Computed values

rev-vdW-DF2 predicts that SiCl₂CH₃(ads) → CH₃(ads) + SiCl₂(ads) on CoSi₂(111) with Si termination has a length of the breaking C-Si bond in the transition state of 2.26 Å, an imaginary frequency of the transition state (magnitude, rigid slab) of 194 cm^-1, a q_Bader(ads) at the TS of -0.27 e and a ZPE(TS) − ZPE(reactant state) of -0.03 eV.

rev-vdW-DF2 predicts that SiCl₃CH₂CHCH₂* → CH₂CHCH₂* + SiCl₃* on Si-terminated IrSi(011) (b < a < c) has a length of the breaking C-Si bond in the transition state of 2.60 Å, an imaginary frequency of the transition state (magnitude, rigid slab) of 217 cm^-1, a q_Bader(ads) at the TS of -1.08 e and a ZPE(TS) − ZPE(reactant state) of -0.06 eV.